Relaxed structures from a DFT study of randomly placed Pt atoms on Ti sites in TiSi2 (Fddd); 2.9 per 100 lattice sites, or 9% of the Ti sites

They can include metastable forms, forms that only their symmetry keeps from distorting, and reference structures, such as a clean host or a free molecule. Many lattices were held, and may come from another functional. Learned potentials proposed many of the starting structures, and made any amorphous part.

A periodic cell (6 Pt, 140 Si and 64 Ti atoms), relaxed in PBEsol with the lattice free:
210
Lattice="-4.7295 -12.2743 4.2684 4.7321 4.0914 12.8079 -11.8314 8.1858 4.2688" pbc="T T T"
Pt -3.538 -2.067 2.08
Si -1.106 -0.632 2.111
Si -3.553 0.808 2.124
Si -1.113 -3.447 2.168
Si -4.799 -10.863 4.24
Si -7.092 -1.321 4.248
Ti -4.711 -8.179 4.274
Si -2.37 -6.826 4.26
Si -4.738 -5.365 4.264
Ti -7.092 -4.059 4.266
Ti -2.401 -4.084 4.274
Si -4.741 -2.76 4.272
Si -2.372 -1.31 4.258
Ti -4.74 -0.009 4.267
Ti -0.012 -0.021 4.257
Si -7.106 1.312 4.258
Si -2.368 1.305 4.264
Si -9.466 2.742 4.25
Si -4.732 2.756 4.268
Ti -7.109 4.089 4.273
Si -9.466 5.297 4.284
Pt -10.748 -2.111 6.349
Ti -5.89 -10.245 6.396
Si -8.282 -8.88 6.407
Si -3.546 -8.915 6.414
Si -10.65 -7.497 6.411
Si -5.908 -7.493 6.391
Ti -8.276 -6.16 6.402
Ti -3.544 -6.133 6.394
Si -10.653 -4.93 6.403
Si -5.908 -4.931 6.399
Si -1.17 -4.826 6.393
Si -8.288 -3.51 6.406
Si -3.473 -3.449 6.438
Ti -1.211 -2.064 6.408
Si -13.067 -0.694 6.405
Si -3.493 -0.679 6.379
Si -8.263 -0.586 6.382
Si -1.182 0.72 6.401
Si -10.649 0.863 6.383
Si -5.924 0.857 6.402
Ti -13.013 2.046 6.395
Ti -3.554 2.037 6.394
Ti 1.191 2.037 6.406
Ti -8.279 2.068 6.39
Si -10.637 3.39 6.402
Si -5.914 3.403 6.4
Si -1.193 3.365 6.404
Si -8.278 4.833 6.413
Si -3.545 4.789 6.405
Ti -10.65 6.134 6.414
Ti -5.932 6.162 6.399
Pt -5.989 -2.079 6.48
Si -8.272 7.421 6.453
Si -4.717 -9.53 8.536
Ti -7.091 -8.178 8.538
Ti -2.336 -8.199 8.534
Si -4.722 -6.846 8.525
Si -11.777 -5.428 8.543
Si -7.111 -5.409 8.549
Si -2.391 -5.368 8.544
Ti -9.461 -4.076 8.541
Ti -0.018 -4.089 8.547
Si -9.442 -1.262 8.543
Si -4.733 -1.271 8.547
Si -0.005 -1.332 8.528
Ti -11.804 0.013 8.51
Ti -7.13 -0.003 8.529
Ti -2.4 -0.009 8.524
Si -9.458 1.299 8.522
Si -4.742 1.308 8.535
Si -0.005 1.344 8.525
Si -11.826 2.754 8.532
Si -7.102 2.766 8.532
Si -2.37 2.751 8.527
Si 2.369 2.784 8.545
Ti -9.475 4.097 8.539
Ti -4.738 4.096 8.536
Ti 0.029 4.107 8.514
Si -2.367 5.423 8.53
Si -9.46 -6.852 8.551
Ti -4.725 -4.123 8.56
Pt -14.069 -4.02 8.556
Si -7.141 -2.806 8.584
Si -2.372 -2.764 8.559
Si -11.678 -2.684 8.612
Si -14.17 -1.225 8.551
Si -7.103 5.431 8.55
Si -11.834 5.451 8.558
Si -9.472 6.858 8.558
Si -3.613 -7.544 10.636
Si -13.023 0.695 10.631
Pt -1.076 -6.177 10.683
Ti -5.896 -6.13 10.666
Si -8.28 -4.803 10.682
Si -3.63 -4.723 10.717
Si -5.918 -3.358 10.688
Si -15.373 -3.324 10.675
Si -10.63 -3.345 10.723
Si -1.187 -3.261 10.678
Ti -8.303 -2.05 10.693
Ti -12.979 -2.012 10.694
Ti -3.568 -2.039 10.676
Ti 1.178 -2.024 10.678
Si -10.646 -0.767 10.666
Si -5.944 -0.704 10.665
Si -1.193 -0.687 10.662
Si -3.556 0.708 10.666
Si 1.176 0.736 10.659
Si -8.297 0.768 10.669
Ti -10.649 2.049 10.654
Ti -5.948 2.027 10.671
Ti -1.176 2.044 10.661
Si -8.281 3.362 10.658
Si -3.542 3.388 10.66
Si 1.187 3.381 10.666
Si -10.653 4.79 10.677
Si -5.914 4.791 10.673
Si -1.167 4.814 10.659
Ti -8.284 6.138 10.685
Ti -3.536 6.126 10.673
Si -10.666 7.478 10.68
Si -5.909 7.462 10.694
Si -8.273 8.871 10.693
Si -11.945 1.37 12.721
Si -2.373 -6.893 12.802
Si -9.468 -5.45 12.818
Si -4.729 -5.445 12.827
Si 0.014 -5.359 12.844
Ti -11.829 -4.092 12.828
Ti -7.097 -4.097 12.82
Ti -2.348 -4.081 12.817
Si -9.449 -2.907 12.839
Si -14.187 -2.792 12.81
Si -4.717 -2.769 12.828
Si 0.009 -2.78 12.799
Si -7.022 -1.391 12.79
Si -11.874 -1.349 12.83
Si -2.361 -1.336 12.801
Ti -4.742 0.001 12.798
Ti 0.014 -0.009 12.796
Pt -9.545 0.053 12.834
Si 2.38 1.259 12.788
Si -7.026 1.407 12.827
Si -2.373 1.357 12.778
Si -4.724 2.778 12.785
Si -0.006 2.819 12.78
Si -9.479 2.874 12.788
Ti -7.112 4.104 12.801
Ti -2.344 4.084 12.796
Ti 2.376 4.109 12.801
Si -4.737 5.44 12.8
Si 0.006 5.415 12.803
Si -9.484 5.456 12.808
Si -2.366 6.848 12.809
Si -7.094 6.85 12.811
Ti -9.471 8.179 12.808
Ti -4.734 8.21 12.821
Si -7.096 9.517 12.826
Si -1.167 -7.463 14.931
Ti -3.527 -6.13 14.947
Si -3.541 -3.38 14.948
Si 1.18 -3.382 14.927
Ti -5.933 -2.02 14.944
Ti -1.175 -2.046 14.933
Si -8.265 -0.79 14.943
Si 1.18 -0.827 14.935
Si -3.551 -0.719 14.933
Si -5.928 0.704 14.935
Si -1.264 0.663 14.894
Ti -3.538 2.049 14.931
Ti -8.291 2.055 14.931
Si -10.585 3.4 14.925
Si -5.902 3.375 14.914
Si -1.245 3.42 14.941
Si -8.284 4.827 14.942
Si -3.553 4.812 14.923
Ti -5.92 6.125 14.937
Ti -1.181 6.133 14.946
Si -8.282 7.48 14.943
Si -3.552 7.466 14.935
Si -5.906 -4.8 14.954
Si -1.18 -4.8 14.957
Si -8.272 -3.376 14.963
Ti -10.635 -2.052 14.951
Si -13.005 -0.826 14.956
Si -10.547 0.685 15.015
Si -5.919 8.918 14.953
Ti -8.258 10.275 14.956
Si -4.719 1.294 17.048
Si -7.103 2.825 17.029
Si -2.371 -5.405 17.088
Ti -4.725 -4.078 17.082
Si -7.097 -2.76 17.084
Si -2.349 -2.749 17.07
Si -9.462 -1.298 17.089
Si -4.72 -1.31 17.07
Ti -11.813 -0.01 17.089
Ti -7.095 -0.013 17.065
Si -9.455 1.348 17.08
Ti -9.462 4.046 17.069
Ti -4.723 4.076 17.068
Si -7.104 5.402 17.069
Si -9.46 6.88 17.072
Ti -7.118 8.192 17.09
Si -7.186 10.854 17.113
Ti -8.284 -2.044 19.231
Si -10.657 -0.768 19.239
Si -8.366 0.674 19.15
Ti -10.629 2.055 19.221

A periodic cell (6 Pt, 140 Si and 64 Ti atoms), relaxed in PBEsol with the lattice free:
210
Lattice="-11.8319 -4.1027 -0.008 2.3643 -12.2859 8.5124 -2.3598 8.211 12.7969" pbc="T T T"
Ti -10.626 -6.129 2.119
Si -8.284 -4.835 2.14
Si -10.644 -3.368 2.122
Si -5.908 -3.383 2.117
Si -1.141 -3.303 2.077
Ti -8.277 -2.033 2.117
Ti -3.524 -2.023 2.111
Si -5.903 -0.691 2.124
Si -1.167 -0.713 2.129
Pt -9.464 -8.165 4.197
Si -2.373 -6.999 4.247
Si -0.006 -5.556 4.239
Pt -2.357 -4.073 4.18
Si -9.457 -2.733 4.247
Si -4.793 -2.679 4.215
Si 0.011 -2.614 4.24
Si -11.83 -1.316 4.243
Ti -4.734 -8.17 4.26
Si -7.046 -6.794 4.296
Si -4.774 -5.45 4.294
Si -9.464 -5.282 4.265
Ti -11.822 -4.072 4.262
Ti -7.082 -4.085 4.267
Si -7.102 -1.314 4.252
Si -2.363 -1.191 4.259
Ti -4.718 0.01 4.265
Si -2.367 1.37 4.257
Si -8.285 -11.55 6.374
Ti -10.679 -10.221 6.363
Ti -5.934 -10.205 6.358
Si -8.296 -8.93 6.372
Si -3.555 -8.921 6.397
Si 1.175 -8.912 6.38
Si -10.674 -7.503 6.403
Si -5.913 -7.493 6.411
Si -1.177 -7.429 6.384
Ti -8.327 -6.161 6.41
Ti -3.518 -6.137 6.396
Si -10.673 -4.88 6.388
Si -5.923 -4.786 6.407
Si -1.173 -4.797 6.4
Si -8.291 -3.381 6.387
Si -3.544 -3.345 6.369
Ti -10.663 -2.072 6.372
Ti -5.898 -2.067 6.367
Ti -1.166 -2.084 6.372
Si -8.281 -0.698 6.377
Si -3.545 -0.735 6.394
Si -5.922 0.708 6.392
Si -1.191 0.738 6.391
Si -10.645 0.778 6.393
Ti -3.539 2.054 6.407
Si -1.21 3.316 6.365
Si -9.46 -15.037 8.51
Si -7.102 -13.6 8.514
Si -2.363 -13.617 8.503
Ti -9.474 -12.289 8.494
Ti -4.743 -12.277 8.521
Ti 0.006 -12.28 8.52
Si -7.095 -10.956 8.513
Si -2.368 -10.939 8.519
Si -9.41 -9.584 8.495
Si -4.749 -9.514 8.523
Si -0.012 -9.53 8.516
Ti -7.129 -8.186 8.512
Ti -2.365 -8.166 8.512
Si -0.005 -6.954 8.518
Si -4.742 -6.856 8.528
Si -11.84 -5.387 8.52
Si -7.091 -5.435 8.526
Ti -9.482 -4.124 8.5
Ti -4.708 -4.106 8.508
Si -11.837 -2.88 8.501
Si -7.084 -2.78 8.518
Si -2.436 -2.729 8.512
Si -9.398 -1.397 8.476
Si -4.744 -1.326 8.519
Pt -11.843 -0.081 8.464
Ti -7.129 0.017 8.531
Ti -2.36 -0.019 8.523
Si -4.748 1.315 8.523
Si -2.435 2.671 8.542
Si -7.091 2.753 8.518
Ti -4.721 4.097 8.519
Si -9.41 -6.816 8.569
Si -2.436 -5.475 8.566
Si -9.426 1.365 8.567
Pt -0.011 -4.118 8.652
Si -8.281 -12.987 10.63
Si -1.186 -11.555 10.634
Ti -8.301 -10.224 10.633
Ti -3.555 -10.237 10.65
Ti 1.184 -10.234 10.636
Si -5.917 -8.903 10.645
Si 1.181 -7.45 10.644
Si -8.279 -4.801 10.647
Si -10.646 -3.394 10.646
Si -5.92 -3.36 10.64
Ti -8.292 -2.035 10.64
Ti -3.542 -2.045 10.649
Si -10.628 -0.869 10.633
Si -5.905 -0.739 10.647
Si -13.058 0.684 10.581
Si -3.551 0.698 10.648
Ti -1.162 2.029 10.643
Si -8.192 3.478 10.642
Ti -3.493 6.141 10.638
Si -5.922 -11.561 10.654
Si -10.624 -8.984 10.685
Si -1.19 -8.901 10.654
Si -8.278 -7.495 10.676
Si -3.551 -7.484 10.658
Ti -1.181 -6.161 10.667
Ti -10.66 -6.138 10.672
Ti -5.918 -6.135 10.661
Si -3.559 -4.8 10.676
Si -1.22 -3.32 10.697
Si -1.181 -0.74 10.657
Si -8.225 0.67 10.677
Ti -5.918 2.046 10.663
Pt -10.572 2.164 10.735
Si -3.541 3.39 10.653
Si -5.892 4.839 10.651
Ti -7.116 -12.291 12.779
Si -9.479 -10.957 12.766
Si -4.743 -10.945 12.783
Si -7.108 -9.524 12.781
Si -2.373 -9.523 12.78
Ti -9.475 -8.191 12.793
Ti -4.742 -8.193 12.781
Ti -0.002 -8.17 12.771
Si -7.095 -6.864 12.788
Si -2.373 -6.847 12.789
Si -9.456 -5.446 12.781
Si -4.733 -5.422 12.791
Si -0.015 -5.419 12.803
Ti -11.829 -4.082 12.775
Ti -7.09 -4.114 12.776
Ti -2.379 -4.091 12.819
Si -4.711 -2.836 12.777
Si 0.011 -2.77 12.81
Si -9.461 -2.748 12.767
Si -11.821 -1.277 12.764
Si -7.108 -1.28 12.789
Si -2.367 -1.347 12.781
Ti -9.461 -0.016 12.787
Ti -4.747 0.034 12.788
Si -11.819 1.271 12.764
Si -7.11 1.347 12.797
Si -2.37 1.357 12.765
Si -4.714 2.804 12.77
Si -9.422 2.88 12.835
Ti -11.807 4.139 12.805
Ti -7.09 4.125 12.781
Ti -2.323 4.121 12.756
Si -9.448 5.451 12.792
Si -4.723 5.455 12.762
Si -2.348 6.866 12.796
Ti -5.947 -10.254 14.931
Ti -10.627 -10.237 14.919
Si -8.272 -8.938 14.911
Si -3.558 -8.902 14.909
Si -10.642 -7.474 14.922
Si -5.915 -7.502 14.92
Si -1.178 -7.502 14.893
Ti -8.277 -6.145 14.915
Ti -3.547 -6.146 14.925
Si -5.913 -4.925 14.912
Si -10.659 -4.821 14.903
Si -1.165 -4.814 14.934
Si -8.343 -3.445 14.879
Pt -5.89 -2.061 14.899
Ti -10.642 -2.046 14.901
Ti -1.191 -2.034 14.927
Si -13.011 -0.741 14.884
Si -8.357 -0.599 14.938
Si -3.49 -0.645 14.883
Si -10.624 0.829 14.9
Si -1.178 0.766 14.909
Si -5.901 0.886 14.929
Ti -3.537 2.081 14.913
Si -5.913 3.381 14.899
Si -3.472 -3.444 14.955
Ti -8.27 2.078 14.962
Si -9.459 -6.843 17.042
Si -4.733 -6.849 17.047
Si -0.057 -6.792 17.001
Si -11.825 -5.439 17.042
Si -7.102 -5.39 17.042
Ti -9.459 -4.054 17.022
Si -11.834 -2.877 17.036
Si -7.107 -2.804 17.042
Si -9.405 -1.383 17.013
Ti -2.386 -0.009 17.036
Si -9.455 -9.377 17.052
Ti -7.109 -8.163 17.059
Si -2.375 -5.426 17.06
Ti -4.742 -4.102 17.055
Ti 0.033 -4.103 17.073
Si -2.363 -2.739 17.065
Si -4.732 -1.29 17.058
Si -10.682 -8.838 19.21
Si -8.266 -7.317 19.184
Ti -10.635 -6.122 19.181
Ti -5.905 -6.103 19.166
Si -8.273 -4.758 19.169
Si -3.532 -4.779 19.183
Si -1.179 -3.364 19.182
Si -5.912 -3.345 19.185
Ti -3.553 -2.037 19.172

A periodic cell (6 Pt, 140 Si and 64 Ti atoms), relaxed in PBEsol with the lattice free:
210
Lattice="-11.8221 -0.0095 -4.2581 -2.3759 -12.2963 8.5207 -2.3621 8.1987 12.7864" pbc="T T T"
Ti -10.633 -2.03 -2.126
Si -8.267 -0.715 -2.125
Si -10.624 0.732 -2.124
Si -11.782 -5.342 0.045
Ti -9.465 -4.116 0.009
Si -11.811 -2.767 0.013
Si -7.088 -2.759 0.008
Si -9.448 -1.353 0.013
Si -4.73 -1.336 0.014
Ti -11.805 0.002 0.01
Ti -7.087 -0.002 -0.002
Ti -2.36 0.013 -0.002
Si -9.442 1.213 0.009
Si -13.01 -7.488 2.12
Ti -10.635 -6.153 2.142
Si -13.009 -4.824 2.138
Si -8.267 -4.845 2.13
Si -10.645 -3.39 2.141
Si -5.919 -3.376 2.132
Ti -13.007 -2.069 2.139
Ti -8.277 -2.068 2.142
Ti -3.535 -2.036 2.143
Si -10.642 -0.729 2.147
Si -5.917 -0.715 2.134
Si -1.175 -0.671 2.14
Si -13 0.684 2.147
Si -8.272 0.717 2.143
Si -3.54 0.692 2.135
Ti -10.628 2.018 2.149
Ti -5.925 2.044 2.124
Si -13 3.377 2.149
Si -1.169 -3.239 2.152
Pt -9.461 -8.166 4.185
Si -11.885 -6.829 4.248
Si -11.906 -9.581 4.268
Si -7.019 -6.795 4.274
Si -4.712 -5.415 4.257
Si -9.458 -5.304 4.271
Ti -11.828 -4.115 4.281
Ti -7.097 -4.088 4.264
Ti -2.356 -4.068 4.278
Si -9.469 -2.745 4.273
Si -4.726 -2.742 4.271
Si -11.83 -1.351 4.262
Si -7.102 -1.336 4.271
Si -2.356 -1.328 4.272
Ti -9.47 -0.002 4.27
Ti -4.73 -0.002 4.259
Si -11.832 1.326 4.277
Si -7.099 1.332 4.267
Si -2.367 1.322 4.266
Si -9.467 2.761 4.28
Si -4.736 2.761 4.26
Ti -11.822 4.078 4.272
Si -8.28 -11.563 6.387
Ti -10.643 -10.243 6.385
Ti -5.93 -10.218 6.383
Si -12.996 -8.963 6.406
Si -8.287 -8.942 6.362
Si -3.556 -8.929 6.395
Si -10.65 -7.495 6.414
Si -5.897 -7.483 6.387
Ti -12.999 -6.16 6.39
Ti -8.297 -6.171 6.404
Ti -3.551 -6.139 6.375
Si -10.641 -4.879 6.399
Si -5.913 -4.824 6.394
Si -13.012 -3.378 6.387
Si -8.288 -3.378 6.401
Si -3.555 -3.383 6.399
Ti -10.658 -2.054 6.4
Ti -5.921 -2.069 6.393
Si -13.019 -0.685 6.379
Si -8.287 -0.714 6.398
Si -3.551 -0.711 6.385
Si -10.649 0.711 6.406
Si -5.917 0.7 6.386
Ti -13.033 2.042 6.419
Ti -8.28 2.031 6.406
Ti -3.542 2.048 6.378
Si -10.645 3.378 6.405
Si -5.914 3.365 6.391
Si -12.994 4.806 6.409
Si -8.269 4.793 6.404
Ti -10.63 6.137 6.406
Si -7.091 -10.978 8.516
Si -2.369 -10.958 8.522
Si -9.386 -9.596 8.494
Si -4.733 -9.499 8.524
Ti -7.107 -8.212 8.499
Ti -2.367 -8.174 8.545
Si -4.712 -6.914 8.506
Si -14.26 -6.809 8.512
Si -7.103 -5.361 8.525
Si -2.385 -5.435 8.51
Si -11.833 -5.324 8.526
Ti -14.227 -4.118 8.514
Ti -9.457 -4.12 8.537
Ti -4.754 -4.081 8.525
Si -11.825 -2.758 8.528
Si -7.109 -2.776 8.518
Si -2.383 -2.744 8.517
Si -14.148 -1.391 8.471
Si -9.472 -1.334 8.524
Si -4.735 -1.309 8.505
Ti -11.878 0.016 8.537
Ti -7.097 0.018 8.522
Ti -2.386 -0.008 8.52
Si -9.471 1.348 8.532
Si -4.744 1.329 8.503
Si -2.365 2.745 8.521
Si -11.826 2.757 8.523
Si -7.097 2.754 8.525
Ti -14.202 4.129 8.542
Ti -9.464 4.093 8.534
Ti -4.734 4.079 8.529
Si -7.095 5.423 8.523
Si -2.364 5.399 8.545
Si -11.823 5.454 8.532
Si -9.451 6.839 8.532
Si -14.18 6.874 8.53
Si -14.257 -9.619 8.564
Pt -11.883 -8.199 8.603
Si -9.377 -6.793 8.557
Si -14.168 1.402 8.564
Si -5.928 -9.034 10.646
Si -8.35 -7.576 10.633
Pt -5.905 -6.178 10.641
Si -3.492 -4.75 10.612
Ti -3.585 -2.054 10.649
Ti -13.06 -2.049 10.629
Si -10.647 -0.723 10.644
Si -5.928 -0.738 10.639
Si -8.287 0.698 10.635
Si -3.541 0.808 10.619
Si -3.529 3.383 10.648
Si -12.924 3.486 10.646
Ti -3.537 -10.233 10.669
Si -10.636 -9.004 10.663
Si -3.476 -7.567 10.675
Si -13.039 -7.445 10.69
Ti -10.656 -6.147 10.661
Si -13.011 -4.873 10.657
Si -8.363 -4.746 10.689
Si -10.672 -3.377 10.652
Si -5.933 -3.218 10.653
Ti -8.266 -2.034 10.669
Si -12.978 0.667 10.674
Ti -10.666 2.053 10.659
Ti -5.893 2.074 10.653
Si -8.267 3.4 10.651
Si -10.625 4.825 10.667
Si -5.9 4.831 10.652
Ti -8.263 6.145 10.667
Ti -3.537 6.164 10.664
Si -5.906 7.487 10.662
Ti -14.235 -0.028 12.741
Pt -4.723 0.058 12.711
Si -7.172 1.391 12.728
Ti -9.456 -8.186 12.77
Ti -4.736 -8.232 12.778
Si -11.833 -6.899 12.796
Si -7.11 -6.939 12.783
Si -14.2 -5.461 12.805
Si -9.468 -5.481 12.794
Si -4.741 -5.431 12.788
Ti -11.828 -4.11 12.782
Ti -7.08 -4.135 12.784
Si -4.731 -2.967 12.755
Si -14.201 -2.775 12.785
Si -9.465 -2.769 12.771
Si -7.143 -1.394 12.827
Si -11.841 -1.338 12.765
Ti -9.434 -0.037 12.786
Si -11.855 1.335 12.79
Si -9.466 2.774 12.781
Si -4.721 2.926 12.771
Ti -7.068 4.09 12.793
Si -4.723 5.455 12.789
Si -3.548 -0.831 14.84
Si -5.945 0.821 14.841
Si -5.923 -7.525 14.918
Ti -8.274 -6.18 14.908
Ti -3.554 -6.182 14.913
Si -5.93 -4.999 14.937
Si -15.373 -4.814 14.928
Si -10.664 -4.846 14.92
Si -8.358 -3.507 14.887
Si -3.495 -3.479 14.942
Si -13.009 -3.38 14.914
Pt -5.903 -2.233 14.948
Ti -10.638 -2.068 14.893
Ti -15.373 -2.044 14.9
Si -13.033 -0.781 14.881
Si -8.344 -0.645 14.929
Si -10.622 0.776 14.891
Ti -8.257 2.032 14.904
Si -5.962 3.469 14.949
Pt -3.526 2.197 15.031
Ti -9.459 -4.094 17.039
Si -11.824 -2.882 17.032
Si -9.371 -1.423 17.008
Si -4.743 -1.267 17.041
Ti -7.063 0.019 16.998
Si -4.743 1.273 17.048
Si -7.114 -5.434 17.059
Ti -14.185 -4.095 17.054
Ti -4.746 -4.137 17.059
Si -7.123 -2.866 17.067
Si -5.908 -3.359 19.18
